Calculated properties

AgAlMg₂S₄(1 0 0) surface (#121) (t_film = 5.7 Å) was studied in HSE12s, where its ionization potential equals 6.82 eV.